First-principles data

Task: estimate the r2SCAN result for ε-TaN [P$\bar{6}$2m].
Answer: shear elastic modulus 199.2 GPa and Young modulus 497 GPa
In experiments on it, the Young's modulus is 575.65 GPa (ε, 293 K).